LC-ωPBE-D3(BJ)/SMD//B3LYP-D4 gives HF-induced Si–Si bond scission in the silicon model cluster Si(OH)F2–SiH3 in the aqueous phase (3 additional explicit water molecules, 1 M etchant, associative mechanism) (remark: this method missed its lab check) a G(reactant complex) − G(separated reactants) at 25 °C of 21.5 kJ/mol, a ΔG‡(TS1) relative to separated reactants (Si–F formation + 2 H transfers, 25 °C) of 36.1 kJ/mol, a G_rel of the 1st intermediate (adduct, T = 25 °C, referenced to separated reactants) of 21.6 kJ/mol, a G(TS2) − G(separated reactants) for the Si–Si bond-breaking step at 25 °C of 115.3 kJ/mol, a second-intermediate free energy referenced to the free reactants (bond broken, entering group bonded to the centre, 25 °C) of 94.1 kJ/mol and a Gibbs free energy of TS3 (3 H transfers) relative to the separated reactants at 25 °C of 94.0 kJ/mol.

r²SCAN gives Sn on Co's site in CoSi [P213] a relaxation volume V_rel calculated with a supercell of 216 lattice sites of 15.2 Å3, a nearest defect atom–Si distance of 2.55 Å, an off-center displacement of the Sn defect atom of 0.07 Å and a Bader net charge of the tin atom forming the defect of 0.50 e.

ωB97M-V//r2SCAN+rVV10 gives the reaction O-H* + Hf(MeCp)2Me2 → O-Hf(MeCp)Me2* + MeCpH (Hf(MeCp)2Me2 = dimethylbis(methylcyclopentadienyl)hafnium) at a full inhibitor layer of aniline (bound by aniline + OH* → C6H6N* + H2O; 4.2 per nm²) on amorphous HfO2 with 6.7 OH/nm² (A = 1.19 nm² per cell) (remark: not checked against measurements; from a constrained structure, not a true saddle; one patch of a glass that a learned potential made) an apparent activation energy relative to the separated reactants of 5.89 eV and a ΔETS = ETS(with inhibitor) − ETS(without inhibitor), best site on each surface of 5.80 eV.

RPBE on rescaled r2SCAN geometries predicts that F trapped at a vacancy of Mo in Mo3Al [Pm-3n] (F next to 1 Al and 2 Mo) (remark: not checked against measurements) has a ZPE-uncorrected E_bind(F_i–vacancy) with attraction taken as positive of 3.09 eV and a F–vacancy binding energy (relative to interstitial F, positive for attraction, with r2SCAN ZPE correction) of 3.12 eV.

harmonic transition-state theory on RPBE//rev-vdW-DF2 gives SiClI(ads) → SiI(ads) + Cl(ads) on Si-terminated tetragonal MoSi2(112) a log₁₀ of the forward rate constant kf (s⁻¹) at 200 °C of 9.5, a log₁₀ of the forward rate constant kf (s⁻¹) at 300 °C of 10.0 and a log₁₀ of the forward rate constant kf (s⁻¹) at 400 °C of 10.4.

transition-state theory on r2SCAN-D4//PBE0-D3(BJ) with Lindemann falloff predicts that the gas-phase reaction Al(C2H5)2(EtCp) → Al(cyclo[C(CH2CH2)CHCHCHCH])(C2H5) + C2H6 (remark: the same calculation in ωB97M-V missed its lab check on main-group rates) has a log10 of the first-order rate constant in s⁻¹ at 300 °C under 100 Pa of N2 of -4.4.

r2SCAN+rVV10 predicts that bis(cyclopentadienyl)ruthenium adsorbed on a full inhibitor layer of butylphosphonic acid (bound by BuPO3H2 → PC4H10O3* + ½ H2; 5.7 per nm²), less one molecule per cell, on clean (0001) surface of ruthenium (A = 1.57 nm² per cell) (remark: the reference layer relaxed to a lower form) has a shortest carbon–hydrogen distance, from the molecule to an inhibitor of 2.62 Å, a z-position of the precursor Ru relative to the top heavy atom of the undisturbed layer of 2.0 Å and a q_Bader of the adsorbed molecule of 0.02 e.

PBEsol (partly with r2SCAN force constants) + T-matrix and Boltzmann transport predicts that an erbium atom occupying a carbon lattice site in 4H-SiC (4H polytype, C k site, charge state +3, off-site Er resembling an interstitial-vacancy pair, free-carrier scattering neglected, directionally averaged) (remark: the same calculation in r2SCAN missed its lab check on dopants that give free carriers; the defect's scattering is probably a little low; rough, as it's largely extrapolated to long waves; from a small supercell, whose images affect the defect strongly; sensitive to a small gap between the defect's levels) has a phonon heat conductivity for 1 × 10²¹ defects per cubic centimeter at 300 K of 24.8 W m-1 K-1.

r2SCAN + a wind-force scattering model gives the impurity-diffusion jump of one silicon atom into a neighboring silver vacancy in Ag [Fm-3m] (jump distance 2.9 Å, fractional displacement (0, 0.5, 0.5)) (remark: this method missed its lab check) an electron-wind coefficient K = Z*_wind ρ for current along the jump (negative for a push along the electron flow) of -559 micro-ohm cm.

rev-vdW-DF2 predicts that the decomposition of surface-bound CH3CHO to surface-bound CH3CO and hydrogen adatom on Mo(110) (remark: this method missed its lab check) has a reaction barrier measured from the adsorbed reactant of 0.30 eV and an apparent activation energy relative to the gas-phase reactant of -1.83 eV.

r2SCAN+rVV10 on r2SCAN geometries predicts that an extra Ga atom in organosilicate glass (SiCOH), CH2 bridge fraction 25% (charge q = +3, EF − E_VBM = Eg/2, mean of the per-cell minimum-energy sites) (remark: not checked against measurements; the glass is a bond-switching model) has an E_sol vs. bulk Ga of 7.58 eV and an E_sol vs. isolated Ga atom of 4.55 eV.

a collision-limit estimate on PBE0-D3(BJ) gives the gas-phase reaction SiCl3(OH) → SiCl2(OH) + Cl (remark: not checked against measurements) a log10(k∞,max/s⁻¹) at 200 °C of -32.8, a log10(k∞,max/s⁻¹) at 300 °C of -24.0 and a log10(k∞,max/s⁻¹) at 400 °C of -17.9.

HSE06 on r2SCAN+rVV10 geometries gives substitutional aluminum at the Hf site in the 180° polarization domain wall lying on (100) in Pca2_1 Hf0.5Zr0.5O2 (same tetragonal pattern in both domains, no polar-layer offset, cation species alternating by plane along [001], defect charge -1, site (0, 0, 0) of the nonpolar parent cell, wall area per defect 51 Å², wall moving by the shift-inside path (O stays within its cation tetrahedron)) (remark: not checked against measurements; the fixed cell favours places midway through a step; depends on the cell's width; uncorrected for its images' field, which can attract the wall) an activation energy for the domain wall to step through the defect (easier direction) of 0.088 eV, a harder-direction activation barrier for a domain-wall step across the defect of 0.089 eV, an overall energy barrier for the domain wall to pass the defect, easier direction of 0.321 eV and an overall energy barrier for the domain wall to pass the defect, harder direction of 0.347 eV.

r²SCAN predicts that a Zn atom (bonded to 4 O; 2.95 Å from the defect) at an O vacancy (charge 0; the missing O was bonded to 1 Ga and 2 Zn; nearest metals Ga at 1.6 Å, Zn at 1.7 Å, Zn at 2.1 Å, Zn at 2.9 Å and Ga at 3.0 Å) in InGaZnO4 in a low-density amorphous state at 5.24 g/cm³ (remark: not checked against measurements; a learned potential made the glass; includes a lasting rearrangement of the glass; with the core hole its sign may differ) has an initial-state Zn 1s core-level shift (CLS) from the mean Zn binding energy in the defect-free film of -0.22 eV and a Zn 1s binding energy shift without final-state effects, relative to the same atom in the absence of the defect of -0.48 eV.

optB88-vdW//rev-vdW-DF2 predicts that WAl5 (10-11) [P6322] (outer planes as cut: Al/Al/Al/Al at depths of 0.0/0.3/0.6/1.0 Å, number 3 by rising energy of 3 such terminations, which differ deeper down) (remark: not checked against measurements) has a γ_surf (at mid-range chemical potentials) of 1.45 J m-2.

r2SCAN+rVV10 predicts that the reaction N-H* + Ru(EtCp)2 → N-Ru(EtCp)* + EtCpH (Ru(EtCp)2 = bis(ethylcyclopentadienyl)ruthenium) at a full inhibitor layer of butyltrihydroxysilane (bound by Si(nBu)(OH)3 + NH2* → SiC4H11O3* + NH3; 3.4 per nm²), less one molecule per cell, on amorphous Si3N4 with 4.3 NH2 and 4.3 NH per nm² (1.16 nm² cell) (remark: an unconfirmed saddle; one patch of a glass that a learned potential made; the reference layer relaxed to a lower form; the slab has a lower form) has a net Bader charge of the reacting N atom at the TS of -1.60 e, a net Bader charge of the reacting H atom at the TS of 0.33 e, a net Bader charge of the reacting Ru atom at the TS of 0.76 e and a net Bader charge of the reacting C atom at the TS of -0.13 e.

RPBE//r2SCAN+rVV10 gives the removal of one surface atom as TiCl(g) on TiN(111), with a full layer of O in the places of the next N, after adsorbing 3.2 Cl per nm² (surface area of 0.93 nm² per cell) (remark: not checked against measurements; a rebuilt layer, which a real surface needn't reach; an upper bound) a ΔE_removal at the most favorable site found, with any ligands drawn from the surface of 7.04 eV.

ωB97M-V//ωB97X-D3(BJ) gives the gas-phase dissociative ionization e⁻ + MoO2Cl2(NHMe2) → MoO2Cl(NHMe2) + Cl⁺ + 2 e⁻ (remark: not checked against measurements) a thermodynamic threshold (T = 0 K) of 16.21 eV.

r2SCAN+rVV10//rev-vdW-DF2 gives the decomposition of surface-bound CH2NH2 to surface-bound CHNH2 and hydrogen adatom on W(110) (remark: not checked against measurements) a reaction energy at infinite separation of the adsorbed species of -0.55 eV.

r²SCAN predicts that the Σ3 (110) twist grain boundary in diamond-cubic Ge (remark: not checked against measurements) has a W_sep of 1.83 J m-2.

DD-PBE0 on HSE06 geometries predicts that the v_{Al}-Si_{Al} associate in α-Al2O3 (charge 0, spin 1, about C1 symmetry, nucleus: Si with 6 O at 1.75 to 1.88 Å, part of the defect, 3.8 Å from the atom with the most spin) has a Voronoi spin population of the atom of 0.000 electrons.

r²SCAN predicts that P on Al's site in InAl7N8 [Cm] (an ordered alloy, on the 2a site with 4 N neighbours at a mean 1.91 Å) has a d_min(P–N), q = 0 of 1.78 Å and a P off-site displacement, q = 0 of 0.16 Å.

r2SCAN+rVV10 predicts that the etch step SF4(g) → F (on 1 Ga) + SF3 (on 1 Ga and 1 N) (SF4 breaking its S-F bond) on clean GaN(10-10) surface (simulation cell of 0.99 nm²) has a zero-point vibrational energy (ZPVE) contribution to the reaction energy from isolated reactants to product of 0.00 eV.

HSE06 predicts that a P_{In} center in In3AlAs4 [P-43m] (ordered phase of the alloy) has a highest stable defect charge state of 2 e and a lowest value of q among the stable charge states of 0.00 e.